Computed values

formula	space group	case	method	density of states within about 0.4 eV of the Fermi level [states/eV per atom]
NbO	Pm-3m	Cu on the Nb site (Cu(Nb)), 1 out of 12	AM05+U	0.418
SrScAg2	P4/mmm	Mg on the Ag site (Mg(Ag)), 1 out of 16	r²SCAN	0.780